| Crystal | Symmetry | Theory | Result |
|---|---|---|---|
| Cd2Bi2O7 | Fd-3m | r²SCAN | density 8.22 g/cm³; energy above competing phases 44 meV/atom; cohesive energy 3.45 eV/atom; states at Fermi level 0.08 per eV per atom |
| Hf2BiYO8 | P2 | PBEsol | density 8.47 g/cm³; energy above competing phases 52 meV/atom |
| Nb2YRb2CsO8 | P-3m1 | r²SCAN | density 4.36 g/cm³; energy above competing phases -12 meV/atom; cohesive energy 5.84 eV/atom |
| HfNF | P21/m | r²SCAN | density 9.40 g/cm³; energy above competing phases 16 meV/atom; cohesive energy 6.87 eV/atom |
| Ta2CuNaO6 | P42/nmc | r²SCAN | density 8.13 g/cm³; energy above competing phases 60 meV/atom; cohesive energy 6.35 eV/atom |
| NiTa4P | P4/nbm | r²SCAN | density 14.60 g/cm³; energy above competing phases -84 meV/atom; cohesive energy 7.28 eV/atom; states at Fermi level 0.65 per eV per atom |
| Mn4MgSm2Ca2As4O4 | I4/mmm | r²SCAN | density 5.66 g/cm³; energy above competing phases 26 meV/atom |
| SnGa4ZnBeGeP8 | P-421m | r²SCAN | density 4.10 g/cm³; energy above competing phases 8 meV/atom; cohesive energy 3.59 eV/atom |
| Ta4Ca3O12 | R32 | r²SCAN | density 7.12 g/cm³; cohesive energy 6.98 eV/atom; states at Fermi level 0.213 per eV per atom |
| In2PtSr | Cmcm | r²SCAN | density 8.65 g/cm³; energy above competing phases -33 meV/atom; cohesive energy 3.87 eV/atom; states at Fermi level 0.41 per eV per atom |
| Ga2Ti7O6 | C2/m | r²SCAN | density 5.34 g/cm³; energy above competing phases -12 meV/atom; cohesive energy 6.05 eV/atom; states at Fermi level 0.33 per eV per atom |
| Nb2TaHfP3S | P3m1 | r²SCAN | density 8.54 g/cm³; energy above competing phases 48 meV/atom; cohesive energy 6.22 eV/atom; states at Fermi level 0.18 per eV per atom |
| PtRhFe5Mn | P4mm | r²SCAN | density 10.12 g/cm³; energy above competing phases 53 meV/atom; cohesive energy 4.93 eV/atom; states at Fermi level 0.39 per eV per atom |
| Sn2HgHf9 | P42/mmc | r²SCAN | density 13.23 g/cm³; energy above competing phases 40 meV/atom; cohesive energy 5.55 eV/atom; states at Fermi level 0.82 per eV per atom |
| LaBN2 | R-3c | r²SCAN | density 5.66 g/cm³; energy above competing phases 16 meV/atom; cohesive energy 6.47 eV/atom |
| Zr3LiO | Pm-3m | r²SCAN | density 5.56 g/cm³; cohesive energy 5.26 eV/atom; states at Fermi level 0.546 per eV per atom |